Simulation summary

Compound  Symmetry  Method  Remark  Calculated band gap [eV]  experimental value
orthorhombic Cs₂ZnSe₂  Ibam  DFT-HSE06  -  3.25  -
orthorhombic CaGa₂S₄  Fddd  DFT-HSE06  -  3.95  band gap 4.2 eV (orthorhombic)
LiPaSb2S6  R3  DFT-HSE06  -  2.32  -
rhombohedral Na₃Er₃TeS₈  R3̄m  DFT-HSE06  4f levels left out  2.42  -
orthorhombic TiF₄  Pnma  DFT-HSE06  -  6.46  -
orthorhombic NiSnS  Pca2₁  DFT-r2SCAN  -  0.00  -
monoclinic Ag₂AsS₂  C2/m  DFT-HSE06  -  0.00  -
PtCr2O6  Pnnm  DFT-HSE06  -  0.88  -